MnPtNi6 (Fm-3m) / PBEsol / crystal density 11.04 g/cm^3 / ⟨dNN⟩ 2.520 Å / a-axis length 7.128 Å / average distance from the Mn site to its 12 nearest neighbors 2.520 Å
Na2KInF6 (Fm-3m) / PBE0@PBE / calculated minimum vertical band gap 7.593 eV
Sn8C7Ge (P3m1), (0001) biaxial strain, ε = -0.8% / rev-vdW-DF2 (remark: doubtful) / E_strained − E_unstrained 1.681 meV per atom
HfRu3 (Pm-3m) / SCAN / density of states within about 0.2 eV of the Fermi energy 1.062 states/eV per atom / average Fermi velocity 4.862 10⁵ m/s / largest local spin magnetic moment μ_spin 0.001 μ_B
SrHfTe6, 2D sheet, biaxial strain ε∥ = +1% / r2SCAN / density of states within about 0.2 eV of the Fermi energy 0.360 states/eV per atom
InGa2P2Sb (I-4m2) / HSE06 / calculated electronic band gap 0.94 eV
FeRu (P4/mmm) / SevenNet-l3i5 (machine-learned potential) (remark: without LO-TO splitting) / highest optical phonon frequency at Γ 303 cm-1
YSc2InN4 (I4/mmm), [110] axis strained uniaxially by -2.4% / SevenNet-0 (machine-learned potential) / volume 12.7 Å³/atom